Within mTASK, Ca2CdSe2F2 [P-4m2, No. 115] is found to have a calculated smallest direct gap of 3.823 eV.
Within HSE06, AgHg2AlS4 [I-42m, No. 121] is found to have a calculated smallest direct gap of 1.601 eV.
H2HgF4 [C2/m, No. 12] (at 6 GPa) was studied in rVV10 (remark: doubtful: two programs disagree under rVV10), where its calculated smallest direct gap equals 2.496 eV.
PtS2 [Fd-3m] was studied in MVS, where its calculated smallest direct gap equals 1.901 eV.
Within LDA, ZrGe2O6 [P-31m, No. 162] is found to have a calculated smallest direct gap of 3.581 eV.
Within r2SCAN+D3(BJ), Ga2Se2Te [I41md] (-1% uniaxial strain along [001]) is found to have a calculated smallest direct gap of 2.235 eV.
As measured, Al2S3 (α, P61) has a band gap of 4.1 eV (300 K). Within r2SCAN, Al2S3 [I4_1md, No. 109] is found to have a calculated smallest direct gap of 3.695 eV.
Na4H3F [I4/mmm] was studied in r2SCAN, where its calculated smallest direct gap equals 5.400 eV.